Q: What does MACE-MPA-0 (machine-learned potential) give for the Co3GaTi2(10-10) surface (No. 164) (t_film = 7.1 Å)?
A: The surface energy per unit area is 2.18 J/m^2.

Task: estimate the GGA-PBEsol result for the (010) surface of CuTiGe (Pnma) (7.6 Å film).
Answer: surface energy per unit area 2.00 J/m^2

Task: estimate the r²SCAN result for the Ga2NbV2(001) surface (No. 12) (t_film = 14.5 Å) (remark: doubtful: the cells may be in different spin or electronic states, so their differences needn't come from the stated change).
Answer: surface energy per unit area 2.62 J/m^2

Task: estimate the r2SCAN+rVV10 result for the AlHfNbO6(100) surface (No. 102) (t_film = 9.3 Å) (remark: doubtful: it includes the strain energy of another functional's geometry).
Answer: surface energy per unit area 1.56 J/m^2

Q: What does SevenNet-l3i5 (machine-learned potential) give for the (0001) surface of CoCu (R-3m) (16.4 Å film)?
A: The surface energy per unit area is 1.08 J/m^2.

Task: estimate the GGA-PBEsol result for the (100) surface of TiMo2Ga2 (P4/mbm) (16.7 Å film).
Answer: surface energy per unit area 2.80 J/m^2

Q: What does HISS give for the CuMg3Y3Zn2(10-10) surface (No. 189) (t_film = 6.4 Å) (remark: doubtful: it includes the strain energy of another functional's geometry)?
A: The surface energy per unit area is 1.29 J/m^2.

Q: What does SevenNet-0 (machine-learned potential) give for the AlGa3Pt2Sc2(010) surface (No. 8) (t_film = 10.5 Å)?
A: The surface energy per unit area is 1.06 J/m^2.

Task: estimate the BEEF-vdW result for the Co2Ni8Pt(100) surface (No. 12) (t_film = 12.3 Å) (remark: doubtful: it includes the strain energy of another functional's geometry).
Answer: surface energy per unit area 2.55 J/m^2

Task: estimate the PET-MAD-S 1.6 (machine-learned potential) result for the La2STe2(100) surface (No. 36) (t_film = 9.0 Å).
Answer: surface energy per unit area 0.64 J/m^2

Task: estimate the PET-MAD-S 1.6 (machine-learned potential) result for the (010) surface of AgAl3 (Pmmn) (4.0 Å film).
Answer: surface energy per unit area 1.08 J/m^2

Q: What does r²SCAN give for the H6IrLiRb2(11-20) surface (No. 164) (t_film = 11.8 Å)?
A: The surface energy per unit area is 0.35 J/m^2.

Task: estimate the PET-OMat-S+D3(BJ) (machine-learned potential) result for the manganese selenide(10-10) surface (No. 186) (t_film = 7.2 Å) (remark: not the ground state).
Answer: surface energy per unit area 0.55 J/m^2

Task: estimate the MS0 result for the (100) surface of Pd2CuAl (I4/mmm) (6.0 Å film) (remark: doubtful: it includes the strain energy of another functional's geometry).
Answer: surface energy per unit area 1.76 J/m^2

Task: estimate the GGA-PBEsol result for the (110) surface of Ni5Cu (P4/mmm) (6.9 Å film).
Answer: surface energy per unit area 2.54 J/m^2

Task: estimate the r²SCAN result for the Al5HfRh2(100) surface (No. 139) (t_film = 4.1 Å).
Answer: surface energy per unit area 2.01 J/m^2